Simulation summary

Within r2SCAN, MnTi5N6 (space group C2/m) is found to have a magnetic moment of 0.00 μB/atom.
K₂PbCoO₄ (space group I-4) was studied in r²SCAN+U, where its magnetic moment equals 0.38 μB/atom.
CaY3In2 (space group Pmma) was studied in r2SCAN, where its magnetic moment equals 0.00 μB/atom.
Within r2SCAN, CuAuF₅ (space group P-1) is found to have a magnetic moment of 0.00 μB/atom.
Ni(NH3)6(I3)2 (space group C2/c) was studied in r²SCAN+U+rVV10, where its magnetic moment equals 0.00 μB/atom.
Within r²SCAN+rVV10, TlEuCl₃ (space group Cmcm) is found to have a magnetic moment of 1.40 μB/atom.
Within r2SCAN, Zr₂Ti₃Al (space group P-62c) is found to have a magnetic moment of 0.00 μB/atom.
Within r2SCAN, Ni₆SnSe₂ (space group I4mm) is found to have a magnetic moment of 0.02 μB/atom.
Within r²SCAN+U, Li₉Co₇O₁₆ (space group P-1) is found to have a magnetic moment of 0.00 μB/atom.
K3AgCu2Br8 (space group P-3m1) was studied in r²SCAN+rVV10, where its magnetic moment equals 0.00 μB/atom.
Li₂Pb₂CuB₄O₁₀ (space group C2/c) was studied in r2SCAN, where its magnetic moment equals 0.00 μB/atom.
Within r²SCAN+rVV10, CrPo₂ (space group Pnnm) is found to have a magnetic moment of 0.00 μB/atom.
MnAu₃Zn (space group P2₁/m) was studied in r2SCAN, where its magnetic moment equals 0.00 μB/atom.
K3BiNi2O6 (space group C2/m) was studied in r²SCAN+U, where its magnetic moment equals 0.00 μB/atom.
inverse trirutile Cr2WO6 (space group P42/mnm) was studied in r²SCAN+U, where its magnetic moment equals 0.00 μB/atom.
Within r²SCAN+U, Cs₃K₃CoF₈ (space group C2/m) is found to have a magnetic moment of 0.20 μB/atom.
Within r2SCAN, ordered Cr₂In₀.₅Al₀.₅C (space group P-6m2) is found to have a magnetic moment of 0.06 μB/atom.
Within r²SCAN+rVV10, VTe₅ (space group Cmcm) is found to have a magnetic moment of 0.00 μB/atom.
Sc₂CuIn₃ (space group Pmm2) was studied in r2SCAN, where its magnetic moment equals 0.02 μB/atom.
Ta₅CrMn₄ (space group P4/mmm) was studied in r2SCAN, where its magnetic moment equals 0.08 μB/atom.
C18H24CuN2O16S2 (space group P-1) was studied in r²SCAN+rVV10, where its magnetic moment equals 0.02 μB/atom.
Sc₃Ga₂ (space group I4/mcm) was studied in r2SCAN, where its magnetic moment equals 0.05 μB/atom.
KPbPuCl6 (space group P42nm) was studied in r²SCAN+rVV10, where its magnetic moment equals 0.56 μB/atom.
MoFe₂Rh₅ (space group I4/mmm) was studied in r2SCAN, where its magnetic moment equals 0.00 μB/atom.